DFT results

At the DFT-r2SCAN level, CuScTeO6 (space group P42nm) shows an average volume per atom of 11.1 Å³/atom.

According to DFT-r2SCAN, Ba3In2Ge3 (space group Cmcm) has an interband imaginary permittivity ε″ at 0.5 eV of 16, an interband imaginary permittivity ε″ at 0.75 eV of 14, an interband imaginary permittivity ε″ at 1 eV of 15, an interband imaginary permittivity ε″ at 1.25 eV of 15, an interband imaginary permittivity ε″ at 1.5 eV of 16 and an interband imaginary permittivity ε″ at 2 eV of 21.

According to DFT-r2SCAN, La2InSi2 (space group P4/mbm) has an interband imaginary permittivity ε″ at 3 eV of 16 and an interband imaginary permittivity ε″ at 5 eV of 7.4.

According to DFT-r2SCAN, LaZrCu2 (space group P4/mmm) has a formation enthalpy of -0.09 eV atom⁻¹.

According to DFT-HSE06, PbCdNiF6 (space group P-31c) has a largest magnitude of the magnetisation integrated over one Ni-centred atomic sphere of 1.76 μ_B.

At the r²SCAN+rVV10 level, half-Heusler LiMgBi (space group F-43m) shows a shortest Li–Bi bond length of 2.92 Å and a shortest Mg–Bi bond length of 2.92 Å.

According to DFT-r2SCAN, Y6GeSe5 (space group C2/m) has a plasma frequency of 4.39 eV, a square root of the mean-square Fermi velocity of 6.72 ×10⁵ m/s, a ρ0λ product of 18.1 ×10⁻¹⁶ Ω m², a smallest intraband plasma frequency of 4.17 eV, a highest plasma frequency ωp in any direction of 4.51 eV and a resistivity × MFP along the best axis of 17.2 ×10⁻¹⁶ Ω m².

According to DFT-r2SCAN, LaTiIr2Al (space group I-4m2) has a Ti quadrupolar coupling constant CQ (absolute value) of 10.3 MHz, a position of the highest-frequency peak in the titanium NQR spectrum of 2.22 MHz, an EFG tensor eigenvalue Vzz for Al of 0.21 ×10²¹ V/m², an Al quadrupolar asymmetry parameter ηQ of 0.00, an Al quadrupolar coupling constant CQ (absolute value) of 0.759 MHz and a position of the highest-frequency peak in the aluminum NQR spectrum of 0.228 MHz.